When tetragonal Sr2TiRuO6 [I4/m] (+0.5% biaxial strain in the (100) plane) is calculated with MACE-MPA-0 (machine-learned potential), the mean atomic volume is 12.5 Å³/atom.
When trigonal WMoS3Se [P3m1] is calculated with r2SCAN (remark: doubtful: it includes the strain energy of another functional's geometry), the formation enthalpy is -0.89 eV per atom.
We ran HSE06@PBE on rhombohedral Al2PAs [R3m] and found that its computed energy band gap is 2.05 eV.
We ran r2SCAN on rhombohedral ScInN2 [R-3m] and found that its electron band mass is 0.47 mₑ.
We ran PBEsol on hexagonal KYAg10 [P6/mmm] (+1.6% uniaxial strain along [1-100]) and found that its computed energy band gap is 0.00 eV.
When Hf2SnSiO8 [I-4m2] is calculated with MACE-MPA-0+D3(BJ) (machine-learned potential), the mean atomic volume is 12.1 Å³/atom.
When tetragonal SrHfZn2 [P4/mmm] (-2% uniaxial strain along [001]) is calculated with SevenNet-0 (machine-learned potential), the mean atomic volume is 23.1 Å³/atom.
When monoclinic W4S5Te3 [Pm] (at 3 GPa) is calculated with HSE06@PBE (remark: doubtful: the step to a band edge, which was taken from another method's bands, may not hold here), the computed minimum direct energy gap is 1.081 eV.
We ran PBE on monoclinic Pt3PdGeSi3 [Pm] and found that its minimum distance from Si to its nearest neighbors is 2.426 Å and its d_max from Si to its first coordination shell is 2.944 Å.
When tetragonal Ba2FeNbO6 [P4/mmm] (-2% biaxial strain in the (001) plane) is calculated with PBEsol, the unit-cell edge length a is 3.914 Å, the cell parameter along the c axis is 8.445 Å, the density is 6.667 g/cc, the average nearest-neighbor distance ⟨d_NN⟩ is 2.121 Å, the minimum distance from Nb to its nearest neighbors is 1.957 Å and the d_max from Nb to its first coordination shell is 1.977 Å.
We ran WC on hexagonal Pd3Ni3GeSi2 [P-6] (-3% biaxial strain in the (0001) plane, other dimensions held) and found that its computed energy band gap is 0.00 eV.
We ran r2SCAN on cubic Fe [Fm-3m] (remark: doubtful) and found that its magnetic moment is 2.82 μ_B/atom. In experiments on Fe (α, bcc, Im-3m), the saturation moment per atom is 2.21 μB.